Task: estimate the r2SCAN+SOC result for MgRuAs (magnesium ruthenium arsenide) (Pnma).
Answer: DOS within ~0.4 eV of E$_F$ 0.422 states/eV per atom

Task: estimate the DFT (r2SCAN) result for the (11$\bar{2}$0) surface of MgPbF$_6$ (magnesium lead fluoride) (R$\bar{3}$) (5.3 Å thick layer).
Answer: conduction band minimum below the vacuum level 6.52 eV

Task: estimate the WC result for intermetallic IrSn$_2$ (Fm$\bar{3}$m).
Answer: DOS within ~0.4 eV of E$_F$ 0.443 states/eV per atom

Q: What does r2SCANh give for a $\mathrm{Zn_{Co}}$ center in AgCoF$_4$ (silver cobalt fluoride) (Cmmm) (sublattice concentration 1/4) (remark: not the ground state)?
A: The computed energy gap between occupied and unoccupied states is 0.000 eV, the net spin magnetization integrated over the cell is 11 μB and the highest spin moment of any atom is 3.233 μB.